Simulation summary

Formula	System	Functional	Remark	Thermodynamic charge-state transition energy (+3/+2) from the valence band top of InAs [eV]
In_As in the vicinity of the HfO₂/InAs(001) (In-terminated) interface	interface 1, upper (001) surface of InAs, cation-terminated, adjoining HfO₂: site 8.2 Å within InAs, bonded to 4 In	TASK	one site in one model; one charge is only metastable; includes a wider rearrangement of the stack; not converged with the cell's size; the same calculation in HSE06 missed its lab check	-0.51